Computed values

Crystal  Symmetry  System  Functional  Remark  Result
monoclinic HfTi4C2N3  No. 12  -  optPBE-vdW  -  density of states N(E) averaged over approximately EF ± 0.4 eV 0.339 states/eV per atom
RhPtSi  F-43m  -  r2SCAN+SOC  -  density of states N(E) averaged over approximately EF ± 0.4 eV 0.323 states/eV per atom
monoclinic Sc5Co2  No. 15  -  DFT-HSE06  -  density of states N(E) averaged over approximately EF ± 0.4 eV 0.793 states/eV per atom
rhombohedral Zr3Ti4N7  No. 166  vanadium-on-Zr substitution (site 2 of 2), 16.7% V substitution  DFT-r2SCAN  -  density of states N(E) averaged over approximately EF ± 0.4 eV 0.415 states/eV per atom
Ti6IrGe2  P-62m  neutral Ge vacancy, 27-atom cell  HSEsol  -  density of states N(E) averaged over approximately EF ± 0.4 eV 0.794 states/eV per atom
hexagonal Sc3Co2Al4  No. 174  Sn-on-Al substitution (Sn(Al)) (8-fold site), 1-in-12 replacement  DFT-r2SCAN  doubtful  density of states N(E) averaged over approximately EF ± 0.4 eV 0.474 states/eV per atom; electron spin polarization in an energy window around EF -12.17 %; net spin magnetic moment per cell 0.508 μ_B; largest local magnetic moment (spin contribution) 0.921 μ_B
Ba3ScO  Pm-3m  -  DFT (LDA)  -  density of states N(E) averaged over approximately EF ± 0.4 eV 1.494 states/eV per atom
monoclinic IrAu2Zn5  No. 12  -  DFT-HSE06  -  density of states N(E) averaged over approximately EF ± 0.4 eV 0.233 states/eV per atom
orthorhombic Ti2TaCo3  No. 74  -  DFT-PBEsol  -  density of states N(E) averaged over approximately EF ± 0.4 eV 0.881 states/eV per atom; GH 70.74 GPa; modulus of elasticity (Hill average) 191.0 GPa; polycrystalline Poisson's ratio ν (Hill average) 0.350; longitudinal sound velocity vl (polycrystalline) 5.612 km/s; transverse sound velocity vt of the polycrystalline aggregate 2.694 km/s
L12 Pt3Ag  No. 221  Ga-on-Pt substitution (Ga(Pt)), 16.7% Ga substitution  DFT-HSE06  -  density of states N(E) averaged over approximately EF ± 0.4 eV 0.434 states/eV per atom
Nb3MoS7Se  R3m  neutral Nb vacancy (site 3 of 3), 36-atom cell  r2SCAN+SOC  -  density of states N(E) averaged over approximately EF ± 0.4 eV 0.457 states/eV per atom
rhombohedral Sc4Rh2NiGa  No. 166  -  DFT (LDA)  -  density of states N(E) averaged over approximately EF ± 0.4 eV 0.618 states/eV per atom
Mo4Al3SiGe4  Imm2  -  DFT-r2SCAN  -  density of states N(E) averaged over approximately EF ± 0.4 eV 0.490 states/eV per atom; E_mix (ref. MoAlGe and MoSiGe, both I4mm) -11.19 meV atom⁻¹
tetragonal Mo4Al3  No. 139  -  r2SCAN-L  -  density of states N(E) averaged over approximately EF ± 0.4 eV 0.530 states/eV per atom
TiPt4S3Se7  P3m1  neutral Se vacancy (site 1 of 7), 45-atom cell  rVV10  doubtful: the average over energy may be far from the value at the Fermi level itself, and can even change the other way  density of states N(E) averaged over approximately EF ± 0.4 eV 0.352 states/eV per atom
rhombohedral RuNi3Si4  No. 146  neutral Si vacancy (V(Si)) (next to 5 Ni, 2 Ru and 6 Si), 32 atoms per supercell  DFT-r2SCAN  -  density of states N(E) averaged over approximately EF ± 0.4 eV 0.285 states/eV per atom
hexagonal close-packed aluminium  -  Zn on a lattice site (Zn(Al)), 1-in-48 replacement  DFT-r2SCAN  -  density of states N(E) averaged over approximately EF ± 0.4 eV 0.393 states/eV per atom
tetragonal Rh3Zn  No. 139  -  DFT-HSE06  -  density of states N(E) averaged over approximately EF ± 0.4 eV 0.533 states/eV per atom
C14 NbCo2  No. 194  Ni-on-Co substitution (Ni(Co)) (site 1 of 2), 1-in-24 replacement  DFT-PBEsol  -  density of states N(E) averaged over approximately EF ± 0.4 eV 1.474 states/eV per atom; electron spin polarization in an energy window around EF -4.97 %; net spin magnetic moment per cell 6.494 μ_B; largest local magnetic moment (spin contribution) 0.627 μ_B
rhombohedral Zr3TaS8  No. 166  neutral interstitial S (S(i)), 24 atoms per supercell  r2SCAN+D3(BJ)  -  density of states N(E) averaged over approximately EF ± 0.4 eV 0.327 states/eV per atom
cubic Ca3GaO  No. 221  Cd-on-Ga substitution (Cd(Ga)), 1-in-8 replacement  DFT-PBEsol  -  density of states N(E) averaged over approximately EF ± 0.4 eV 0.561 states/eV per atom
cupric molybdate-III  No. 2  -  DFT-PBEsol  not the ground state; doubtful: two programs disagree under PBEsol  density of states N(E) averaged over approximately EF ± 0.4 eV 0.228 states/eV per atom
monoclinic PdTa2Te6  No. 12  neutral Te vacancy (V(Te)) (site 1 of 3), 27 atoms per supercell  optB88-vdW  -  density of states N(E) averaged over approximately EF ± 0.4 eV 0.406 states/eV per atom
tetragonal Pd5AuCu2  No. 139  neutral N interstitial (N(i)), 32 atoms per supercell  DFT-PBEsol  -  density of states N(E) averaged over approximately EF ± 0.4 eV 0.836 states/eV per atom